Simulation summary

tetragonal NpAsS (No. 129) by GGA-PBEsol → mean atomic volume 19.0 Å3/atom
monoclinic La₃B₂C₂N₂ (No. 12) by r²SCAN → mean atomic volume 15.9 Å3/atom
hexagonal Ti₆MoSb₂ (No. 189) by GGA-PBEsol → density 6.540 g/cm^3, average nearest-neighbour interatomic distance 2.679 Å, unit cell dimension a 7.332 Å, c-axis lattice parameter 3.418 Å, average distance from the Mo site to its 6 nearest neighbors 2.508 Å
monoclinic Ti₆C₅S (No. 12) by AM05 → D(E) averaged from about 0.4 eV below to about 0.4 eV above EF 0.303 states/eV per atom
NbMo3SSe7 (Pm) by rev-vdW-DF2 → mean atomic volume 20.5 Å3/atom
Sc8AsP3S4 (R-3m) by HISS → mean atomic volume 18.3 Å3/atom
tetragonal Pd₂AgGe (No. 123), constrained to the Pd₂AgSn lattice by HSE → D(E) averaged from about 0.2 eV below to about 0.2 eV above EF 0.452 states/eV per atom, mean carrier speed at the Fermi energy 6.621 10⁵ m/s
orthorhombic V₄CoNi₃Si₄ (No. 25) by BEEF-vdW → computed band gap 0.00 eV
cubic Ni₂CuZn (No. 225), constrained to the Ni₂CuSn lattice by DFT-LDA → net spin moment 0.00 μB/atom
K2MnBr4 (I4/mmm) by DD-RSH-CAM (remark: not the ground state) → computed band gap 5.29 eV
cubic CoAu₃ (No. 221) by GGA-PBEsol (remark: not the ground state; doubtful) → spin polarisation near the Fermi level -80.38 %
monoclinic MoW₆ (No. 12), at 3 gigapascals by GGA-PBEsol → D(E) averaged from about 0.2 eV below to about 0.2 eV above EF 0.486 states/eV per atom